1. Zr2InZn6 in P6/mmm: DFT-r2SCAN average DOS within approximately ±0.2 eV of the Fermi level 0.425 states/eV per atom
2. Ni<sub>6</sub>InSn<sub>5</sub> in #155: r²SCAN+rVV10 (remark: doubtful) NiSn–NiIn mixing energy (P63/mmc endmembers as reference) -6.997 meV/atom
3. AlSe in #160: vdW-DF-C09 average volume per atom 24.7 Å³/atom
4. LaFBr<sub>2</sub> in #194, -1.5% uniaxial strain parallel to [11-20]: HSE06+D3 calculated VBM–CBM gap 5.11 eV
5. RaTe2 in C2/c: mTASK hole effective mass (harmonic mean over directions) 1.168 m0
6. Ga<sub>2</sub>Al<sub>5</sub>P<sub>4</sub>Sb<sub>3</sub> in #160, +4.5% equibiaxial strain in (11-20): DFT-PBEsol average volume per atom 25.4 Å³/atom
7. SrAg<sub>2</sub>PbCl<sub>6</sub> in #148, +0.75% uniaxial strain parallel to [1-100]: DFT-r2SCAN (remark: without LO-TO splitting) highest phonon wavenumber at q = 0 (without LO–TO splitting) 227 cm-1
8. KLaPbF6 in P3: SevenNet-0 (machine-learned potential) average volume per atom 16.2 Å³/atom